{"formula": "rhombohedral ScTi6Ge4", "sg": "R-3m", "xc": "r2SCAN meta-GGA", "energy of formation [eV/atom]": -0.64}